* amorphous SiO2 surface bearing 4.1 OH groups per nm², reaction O-H* + HfCp(OMe)3 → O-Hf(OMe)3* + CpH (HfCp(OMe)3 = (cyclopentadienyl)trimethoxohafnium), 1.45 nm² supercell, gas pressure 10 Pa: transition-state theory on ωB97M-V//r2SCAN+rVV10 (remark: r2SCAN+rVV10 missed its lab check on sticking probabilities; one patch of a glass that a learned potential made; the adsorbed and transition states count from slightly different forms of the surface; the reference surface relaxed to a lower form; the slab has a lower form; with estimated vibrations) log10 of the rate constant of the reaction from the adsorbed state in s⁻¹ (250 °C) 1.8